Simulation summary

Task: estimate the RPBE-D3//r2SCAN+rVV10 result for AlCl3 adsorbed on bare Si(111), with adatoms and rest atoms (2×2) (non-dissociative adsorption, θ = 0.65 nm⁻²) (remark: the same calculation in r2SCAN+rVV10 missed its lab check).
Answer: binding energy relative to ½ Al2Cl6 (negative = more stable than ½ Al2Cl6) -1.19 eV

Task: estimate the DFT (r2SCAN) result for F on O's site in amorphous In-Ga-Zn oxide (In:Ga:Zn = 2:3:1) (at an O site originally bonded to Ga at 1.95 Å, Ga at 2.12 Å, In at 2.13 Å, In at 2.30 Å) (remark: a learned potential made the glass; not checked against measurements; one site in one model; in a larger cell the conduction band may take its electrons).
Answer: transition level (1+/1−) below Ec -0.56 eV